Calculated properties

Task: estimate the G₀W₀@HSE06, with spin-orbit coupling where it matters, averaged at 300 K, over all directions result for BiInO₄ in P2/c, monoclinic (start: HSE06, carriers: electrons).
Answer: average electron effective mass (G0W0) 0.17 m0

Q: What does G₀W₀@r2SCAN, with spin-orbit coupling where it matters, averaged at 300 K, over all directions give for Ca₁₀InNb₅O₂₄ in P1, triclinic?
A: The average electron effective mass (G0W0) is 2.29 m0.

Q: What does G₀W₀@r2SCAN, with spin-orbit coupling where it matters, averaged at 300 K, over all directions give for ZrSnS₃ in Pnma, orthorhombic?
A: The average electron effective mass (G0W0) is 0.757 m0.

Task: estimate the G₀W₀@r2SCAN, with spin-orbit coupling where it matters, averaged at 300 K, over all directions result for B-Nb₂O₅ in C2/c, monoclinic.
Answer: average electron effective mass (G0W0) 1.25 m0